First-principles data

reaction CH3OH* → CH3O* + H* on Ir(111) precovered with 1.9 hfac per nm², 1.61 nm² cell, hfac: hexafluoroacetylacetonate | RPBE//rev-vdW-DF2 (remark: the barrier may be too high, as the path starts above the reactants' lowest state) | reverse barrier height, E_b,rev, from products at infinite separation on the surface: 0.97 eV
the reaction Si2H6* → SiH3SiH2* + H* on Ni-terminated δ-Ni2Si(100) (axes b < a < c) precovered with 2.9 PF3 per nm², 1.05 nm² cell | r2SCAN+rVV10//rev-vdW-DF2 (remark: the same calculation in rev-vdW-DF2 missed its lab check on clean surfaces' barriers; the layer rearranges into a higher form than its reference, and a lower one may exist) | reverse barrier height, E_b,rev, from products at infinite separation on the surface: 0.19 eV | energy of the activated complex relative to the reactant in the gas phase: -3.07 eV | coverage-induced shift of the transition-state energy from its clean-surface value, both relative to the gas phase: 0.37 eV